transition-state theory on RPBE predicts that a single W adatom on Cu(100) with Co in a quarter of its top layer (remark: not checked against measurements; the adatom is metastable, as it's lower once it enters or rearranges the surface; probably depends on the cell's size; functionals disagree on its spin; the added element's arrangement is assumed; the prefactor is assumed, and may be tenfold off) has a rate per path of exchange with a surface atom (25 °C) of 200000 s⁻¹, a rate per path of exchange with a surface atom (100 °C) of 8.1e+06 s⁻¹, a rate per path of exchange with a surface atom (250 °C) of 5.9e+08 s⁻¹ and a rate per path of exchange with a surface atom (400 °C) of 6.8e+09 s⁻¹.
transition-state theory on r2SCAN+rVV10 gives a single Co adatom on Al(111) with Ir in a quarter of its top layer (remark: not checked against measurements; the search for paths was incomplete; a lower site may have been missed; the adatom is metastable, as it's lower once it enters or rearranges the surface; a saddle lies slightly off the traced path; the added element's arrangement is assumed; the prefactor is assumed, and may be tenfold off; only a scale, as the barrier is under 3 kT) a rate per path of exchange with a surface atom (25 °C) of 1e+12 s⁻¹, a rate per path of exchange with a surface atom (100 °C) of 1.8e+12 s⁻¹, a rate per path of exchange with a surface atom (250 °C) of 3.8e+12 s⁻¹ and a rate per path of exchange with a surface atom (400 °C) of 6.2e+12 s⁻¹.